{"compound": "glassy InGaZnO4", "system": "Ga atom (bonded to 4 O; 2.57 Å from the defect) at interstitial H (charge -1; as a hydroxyl; nearest metals Ga at 2.6 Å, Zn at 2.6 Å, Zn at 2.7 Å, In at 3.0 Å and Ga at 3.2 Å)", "method": "LAK on r²SCAN geometries", "remark": "such values missed their lab check; a learned potential made the glass; it may ionize in a larger cell; metals trap two of the electrons, and in HSE06 such forms are almost never as stable as charge +1; includes a lasting rearrangement of the glass", "C_Q(⁷¹Ga) [MHz]": -15.0}